Computed values

| crystal | space group | method | result |
|---|---|---|---|
| PtAu3Zn8 | No. 69 | DFT-r2SCAN | interband part of Im ε(ω) at a photon energy of 0.5 eV 40; interband part of Im ε(ω) at a photon energy of 0.75 eV 37; interband part of Im ε(ω) at a photon energy of 1 eV 25; interband part of Im ε(ω) at a photon energy of 1.25 eV 22; interband part of Im ε(ω) at a photon energy of 1.5 eV 18; interband part of Im ε(ω) at a photon energy of 2 eV 11 |
| (NO2)RuF6 | No. 65 | r2SCAN+rVV10 | volume 12 Å³/atom |